Formula, Space group, Case, Method, Remark, Harmonic mean of the directional hole effective masses [m₀]
monoclinic Pb2ZrGeN4, Cm, external pressure of 10 GPa, PBEsol, -, 0.653
tetragonal Ba2ScGaO4F2, I4/mmm, -, WC, doubtful, 1.082